| Crystal | Symmetry | Method | Mean distance from the Sb site to its 4 nearest neighbours [Å] |
|---|---|---|---|
| InGa<sub>3</sub>AlSbAs<sub>4</sub> | Cm | DFT-r2SCAN | 2.634 |
| In2Al3SbAs4 | Cm | DFT-r2SCAN | 2.735 |